Formula, System, Method, Remark, Expansion (+) or contraction (−) of the 7–8 cation layer spacing relative to bulk (numbering starts at the face with the higher vacuum level) [%]
a free-standing (112) film of 8 cation layers cut from tetragonal (P42/nmc) Hf0.5Zr0.5O2, "indexed on a 3.6 × 3.6 × 5.2 Å cell, Hf and Zr in alternate planes, with 1 HF taken up on each face per 37 Å² cell", r2SCAN+rVV10, not checked against measurements; it may have no barrier to the lower form; sensitive to the arrangement of H; only metastable, -8.2